Calculated properties

GFN1-xTB (tight binding) run on Si5C (space group Cm, No. 8), antimony on the silicon site (SbSi) (site 5 of 10), 3.33% Sb-doped finished: average DOS within approximately ±0.4 eV of the Fermi level = 0.214 states/eV per atom
PET-OMAD-S (machine-learned potential) run on Li2SrSnSe4 (space group I-42m, No. 121), magnesium on the lithium site (MgLi), site fraction 1/8 finished: substitutional energy = 0.1 eV
PBEsol run on zincblende MgSe, tin on the magnesium site (SnMg), site fraction 1/27 finished: substitutional energy = 2.6 eV
OFR2 run on ScCu5 (space group F-43m, No. 216) finished: average DOS within approximately ±0.4 eV of the Fermi level = 0.538 states/eV per atom
HISS+SOC run on Sr3P2(10-10) (space group P-3m1, No. 164), 13.2 Å slab finished: computed band-gap energy = 0.5 eV
HSE06 run on W2N3 (space group Cm, No. 8), tin on the tungsten site (SnW) (site 1 of 3), site fraction 1/12 (remark: doubtful: the average over energy may be far from the value at the Fermi level itself, and can even change the other way) finished: average DOS within approximately ±0.4 eV of the Fermi level = 0.123 states/eV per atom
PBEsol run on Ba3Mg2Cu2Sb4 (space group P-3m1, No. 164), neutral copper monovacancy (VCu), 44-atom host supercell (remark: doubtful: the moment doesn't fit the electron count, so bands are partly filled on this k-mesh) finished: total spin moment per cell = 0.553 Bohr magnetons, maximum local spin moment = 0.049 Bohr magnetons
PET-OMat-S+D3(BJ) (machine-learned potential) run on TeS (space group P212121, No. 19), neutral sulfur on the tellurium site (STe) (site 2 of 2), 32-atom simulation cell, S-rich chemical potentials finished: formation enthalpy = -0.1 eV
r²SCAN run on Ta5VCrGa (space group Pmm2, No. 25) (remark: doubtful) finished: average DOS within approximately ±0.4 eV of the Fermi level = 0.715 states/eV per atom, spin polarization P close to the Fermi level = -14.72 %, GH = 93.96 GPa, Young's modulus (Voigt–Reuss–Hill average) = 239.8 GPa, maximum local spin moment = 2.585 Bohr magnetons, energy relative to the composition-weighted average of V6CrGa and Ta6CrGa in their Pm-3 forms = 18.11 meV/atom
r²SCAN run on Ru3CoNi2(010) (space group Cm, No. 8), 6.5 Å slab (remark: doubtful: it includes the strain energy of another functional's geometry) finished: surface energy γ = 2.6 J/m²
PET-OMat-S (machine-learned potential) run on W2Ru3Co3 (space group P-6m2, No. 187), neutral tungsten monovacancy (VW) (site 1 of 2), 24-atom host supercell, chemical potentials taken from the elemental phases finished: formation enthalpy = 3.3 eV
PBEsol run on YPtNi (space group P31m, No. 157), cobalt on the nickel site (CoNi) (next to 6 Pt and 3 Y), site fraction 1/9 finished: average DOS within approximately ±0.4 eV of the Fermi level = 0.800 states/eV per atom, spin polarization P close to the Fermi level = -5.60 %, total spin moment per cell = 0.265 Bohr magnetons, maximum local spin moment = 0.365 Bohr magnetons
r²SCAN run on MnNi3 (space group I4/mmm, No. 139) (remark: not the ground state) finished: net magnetization = 1.4 μB/atom [lab value: MnNi3 (Cu3Au type, Pm-3m): saturation moment per atom = 1.1 μB (0 K, ordered)]
HSE06 run on IrPt3Sb8 (space group R-3, No. 148) finished: enthalpy of formation = -0.6 eV per atom
r²SCAN run on ordered In0.375Ga0.625P0.625As0.375 (space group Pmm2, No. 25), neutral phosphorus monovacancy (VP) (site 1 of 5), 32-atom host supercell (remark: doubtful) finished: total spin moment per cell = 0.482 Bohr magnetons, maximum local spin moment = 0.052 Bohr magnetons
r²SCAN+SOC run on Mg3La4Ge(110) (space group P4/mmm, No. 123), 5.6 Å slab finished: WF = 3.4 eV
r²SCAN run on Rb2In2As2O (space group C2/m, No. 12) finished: average In nearest-neighbor distance = 2.092 angstrom
TM run on Au4Cu3In (space group C2/m) finished: average DOS within approximately ±0.4 eV of the Fermi level = 0.306 states/eV per atom
r²SCAN+rVV10 run on Sr5Cu3 (space group Fmmm, No. 69), manganese on the copper site (MnCu) (8-fold site), site fraction 1/12 finished: average DOS within approximately ±0.4 eV of the Fermi level = 0.696 states/eV per atom, spin polarization P close to the Fermi level = -4.30 %, total spin moment per cell = 4.368 Bohr magnetons, maximum local spin moment = 4.914 Bohr magnetons
rSCAN run on ordered In0.375Ga0.125Al0.5Sb0.375As0.625 (space group Pm, No. 6) (remark: doubtful: it includes the strain energy of another functional's geometry) finished: energy relative to the composition-weighted average of In3GaAl4Sb8 and In3GaAl4As8 in their Pm forms = 21.03 meV/atom
PET-OMat-S (machine-learned potential) run on TiAg2Cu3Al4 (space group Cm), Li substituting for Ag (13-fold site), 1 in 6 finished: substitutional energy = -0.3 eV
r²SCAN run on CaScBi2 (space group R-3m, No. 166), tin on the bismuth site (SnBi), site fraction 1/14 finished: substitutional energy = 0.3 eV
LDA+U run on RuGaF6 (space group R-3, No. 148), neutral copper interstitial (Cu(i)), 32-atom host supercell finished: total spin moment per cell = 3 Bohr magnetons, maximum local spin moment = 0.625 Bohr magnetons
r²SCAN+SOC run on LaGa4Al(110) (space group Cmcm, No. 63), 12.9 Å slab (remark: doubtful) finished: average DOS within approximately ±0.2 eV of the Fermi level = 0.338 states/eV per atom